Calculated properties

Within r2SCAN+rVV10, the reaction O-H* + SiMe3(OEt) → O-SiMe2(OEt)* + CH4 (first ligand exchange) on a-SiO₂ with 4.1 OH/nm² (1.45 nm² surface cell) (remark: one patch of a glass that a learned potential made; the saddle covers only part of the step) is found to have a Bader charge of the reacting O atom at the transition state of -1.54 e, a Bader charge of the reacting H atom at the transition state of 0.36 e, a Bader charge of the reacting Si atom at the transition state of 3.01 e and a Bader charge of the reacting C atom at the transition state of -0.63 e.
Within r2SCAN+rVV10, the reaction Mo(CO)6 → Mo(CO)5* + CO at a full inhibitor layer of butyltrihydroxysilane (bound by Si(nBu)(OH)3 + OH* → SiC4H11O3* + H2O; 3.6 per nm²), less one molecule per cell, on a-Al₂O₃ (7.2 OH/nm²) (1.11 nm² supercell) (remark: one patch of a glass that a learned potential made; the slab has a lower form) is found to have a Bader charge of the reacting O atom at the transition state of -1.42 e, a Bader charge of the reacting Mo atom at the transition state of 1.44 e and a Bader charge of the reacting C atom at the transition state of 1.14 e.
The etch step *HfF + HF(g) → *HfF-F + H (on 1 O) (HF splitting its H-F bond; once the site has reacted with 1 HF) on clean amorphous HfO₂ surface (1.19 nm² surface cell) was studied in r2SCAN+rVV10 (remark: one patch of a glass that a learned potential made), where its Bader charge of the reacting O atom at the transition state equals -1.35 e, its Bader charge of the reacting Hf atom at the transition state equals 2.74 e, its Bader charge of the reacting F atom at the transition state equals -0.77 e and its Bader charge of the reacting H atom at the transition state equals 0.66 e.